Calculated properties

When rhombohedral CaY₂Co₂ (space group R-3m, #166) is calculated with r²SCAN, the largest atomic magnetic moment is 1.59 Bohr magnetons, the spontaneous magnetization is 0.00 T, the absolute DOS spin polarization at EF is 0.0 % and the magnetic energy difference ΔE = E_other − EFM (lowest-energy other order) is -31 meV per magnetic atom.